First-principles data

- the product complex of the gas-phase ligand exchange Nb(CH3)3Cl2 + Zn(C2H5)2 → Nb(C2H5)(CH3)3Cl + Zn(C2H5)Cl, singlet: ωB97X-D3(BJ) r_Zn–Cl (bond formed during the reaction) 2.29 angstrom, zinc-chlorine bond order from Mayer analysis for the bond that the reaction forms 0.56